First-principles data

compound & system & method & remark & vertical position with respect to the top non-H surface atom prior to adsorption [angstrom] \\
\hline
pristine palladium (111) substrate & O atom (in C5O5W; bonded to C; O-C 1.16 Å; one of 4 alike) of reacted W(CO)6 (split into C5O5W (on Pd) and CO (on Pd)), coverage 0.95 per nm² & r2SCAN+rVV10 & other products may be lower & 3.0 \\
bare (-111) surface of monoclinic HfO2 & F atom (bonded to Si, and to Hf of the surface; F-Si 1.68 Å, F-surface Hf 2.32 Å) of intact adsorbed SiF4, coverage 0.76 per nm² & r2SCAN+rVV10 & at best metastable, as a reacted form is lower & 0.8 \\